DFT results

* Na3Sr3SbAs2 (space group P-62m): r2SCAN+rVV10 formation energy -1.0 eV per atom
* C6H8FNO2 (space group P41): r2SCAN+rVV10 formation energy -0.3 eV per atom
* BaPdH2Cl8 (space group P-1): r2SCAN+rVV10 formation energy -1.2 eV per atom
* Rb3KCe2Se6 (space group C2/m): r2SCAN+rVV10 formation energy -1.7 eV per atom
* Hf2Fe3Ir (space group R-3m): r2SCAN formation energy -0.5 eV per atom
* HfTaSn (space group P4/nmm): r2SCAN formation energy -0.3 eV per atom
* Ba2Ag3Sb5 (space group C2/c): r2SCAN+rVV10 formation energy -0.5 eV per atom
* Ti3VIr2 (space group Pmmm): r2SCAN formation energy -0.7 eV per atom
* InSb2Se (space group Cm): r2SCAN+rVV10 formation energy -0.2 eV per atom
* Ba3In2Sn2 (space group Immm): r2SCAN formation energy -0.7 eV per atom
* TiIn (space group Pnma): r2SCAN formation energy -0.2 eV per atom
* La4IrCu3 (space group Pmm2): r2SCAN formation energy -0.3 eV per atom
* FeNi15Ge4 (space group P4/mmm): r2SCAN formation energy -0.2 eV per atom
* Pt2Cu3 (space group R-3m): r2SCAN formation energy -0.1 eV per atom
* W5N6 (space group P63/mcm): r2SCAN formation energy -0.5 eV per atom
* Sr3Ca5Mn5Ti3O24 (space group P1): r2SCAN+U formation energy -2.9 eV per atom